compound & symmetry & case & method & remark & result \\
\hline
InNbO4 (indium orthoniobate) & Cmmm, no. 65 & +2% biaxial strain in the (001) plane & DFT (PBE) & - & harmonic mean of the directional hole effective masses 2.029 m0 \\
Al3AsSb2 & Cm, no. 8 & - & RPBE & - & harmonic mean of the directional hole effective masses 0.202 m0 \\
GeO2 (germanium(IV) oxide) & Ima2, no. 46 & - & DFT (PBEsol) & doubtful & harmonic mean of the directional hole effective masses 5.001 m0 \\
Be3SSe5Zn3 & P3m1, no. 156 & - & LAK & - & harmonic mean of the directional hole effective masses 0.495 m0 \\
Ag3Cl4Na & P-43m, no. 215 & - & DFT (PBE) & - & harmonic mean of the directional hole effective masses 1.213 m0; shear modulus (VRH average) 3.00 GPa; aggregate Young's modulus Y (VRH) 8.67 GPa; elastic modulus C11 27.78 GPa; elastic modulus C12 24.81 GPa \\
Ti3SnO8 & C2/m & +2.4% biaxial strain in the (001) plane & GFN1-xTB (tight binding) & - & harmonic mean of the directional hole effective masses 0.766 m0; total energy per atom referenced to zero strain 6.211 meV/atom; half-trace of the in-plane stress tensor (compression negative) 4.418 GPa \\
chalcopyrite AgGaS2 & I-42d & +2% biaxial strain in the (001) plane, other dimensions held & DFT (PBE) & - & harmonic mean of the directional hole effective masses 0.389 m0; half-trace of the in-plane stress tensor (compression negative) 2.408 GPa \\
Zn2SeTe & P3m1 & - & PBE+U & - & harmonic mean of the directional hole effective masses 0.243 m0 \\